With DFT (PBEsol), we obtain for Cl incorporated on the Si sublattice where Si-terminated CoSi₂(111) meets Ru(0001) in a coincidence lattice (one impurity atom per 0.86 nm², near-coincidence match of 7:13 surface cells, in-plane rotation 5.2°, misfit accommodated by straining the ruthenium 2% and 2%) (remark: not checked against measurements; an idealized interface, with no sites tried inside the Ru) a segregation energy from a substitutional site in bulk CoSi2 (negative if bound) (most stable site) of -0.25 eV.

Calculations on intact adsorbed Ni(CO)4 on pristine Cu(111) (at a coverage of 1.14/nm²) with r²SCAN on r²SCAN+rVV10 geometries yield a work function with the adsorbate of 4.87 eV.

With r²SCAN-D4//rev-vdW-DF2, we obtain for solid Cd(C6H12N2)(Me)2 (C6H12N2 has SMILES C1CN2CCN1CC2) (molecular crystal, orthorhombic, sp. gr. Pnma, 4 f.u. per unit cell) (remark: the same calculation in rev-vdW-DF2 missed its lab check on differences between like compounds; melting and decomposition are ignored; this method overstates metal-organics' vapor pressures, on average over tenfold; a very soft mode may overstate the entropy and pressure) a log10 of the vapor pressure in Pa (25 °C) of -2.7, a log10 of the vapor pressure in Pa (75 °C) of -0.1, a log10 of the vapor pressure in Pa (125 °C) of 1.9, a log10 of the vapor pressure in Pa (175 °C) of 3.4 and a sublimation temperature at a vapor pressure of 1 Torr of 405 K.

With RPBE, we obtain for Mn diffusion along the coincidence interface of Cu(111) with Ta-terminated WC-type TaN(0001) (matched at 4:3 surface cells, rotated by 30°, TaN strained by -0.6% and -0.6%) (remark: the same calculation in r2SCAN missed its lab check; an idealized interface) an energy of the substitutional Mn above the most stable state of Mn there of 0.00 eV and an energy of the pair of substitutional Mn and a vacancy on Cu sites above the most stable state of Mn there of 0.48 eV.

Calculations on thermal atomic layer deposition of NiSi on the Ni/Si-terminated NiSi(010) surface (axes b < a < c) using Ni(CO)₄ followed by SiH₃Cl (doses: 10 Pa for 2 s then 100 Pa for 10 s, with 5 s purges) with a mean-field microkinetic model on rev-vdW-DF2 (worse than guessing on published processes) (remark: this model missed its lab check; growth from the precursor alone may be false; the model has no sink for the precursor's carbon, so any that stays limits growth; saturation is unsure, as dense layers rebuild the surface; unlimited, CVD-like growth from an endless supply of gas, off the film's composition, with solid C favoured; the amount may depend on the film's assumed reach) yield a net Ni growth per cycle (100 °C) of 39 atoms/nm² and a net Si growth per cycle (100 °C) of 61 atoms/nm².

With r²SCAN on HSE06 geometries, we obtain for Cl incorporated on the O sublattice neighboring Ge incorporated on the Zr sublattice (ClO–GeZr) in monoclinic zirconium oxide (charge 0, spin 1/2, on the O site with 3 Zr at a mean 2.09 Å, about C1 symmetry, nucleus: Cl with 1 Ge at 2.43 Å, 2 Zr at 2.44 to 2.53 Å and 2 O at 2.71 to 2.72 Å, part of the defect, 2.43 Å from the atom with the most spin) (remark: this charge is never the stable one; the isotropic part lacks core polarization; in a test radical the isotropic part was over 25% off the all-electron value) an isotropic ³⁵Cl hyperfine coupling a of 95.2 MHz and an axial ³⁵Cl hyperfine coupling b (A∥ = a + 2b) of 13.0 MHz.

Calculations on Y at the Σ5 (310)[001] symmetric tilt grain boundary in bcc Mo (one solute atom per 0.78 nm²) with DFT (PBEsol) (remark: the same calculation in r2SCAN missed its lab check) yield a segregation energy from a substitutional site in bulk Mo (negative if bound) (most stable site) of -1.02 eV.

With ωB97X-D3(BJ), we obtain for the transition state of the gas-phase ligand exchange NbH3Cp2 + AlH3 → NbH4Cp + AlH2Cp (singlet path, step 1 of 2) a Al-C distance (bond that the reaction forms) of 2.19 Å and a Al-C Mayer bond order (bond that the reaction forms) of 0.47.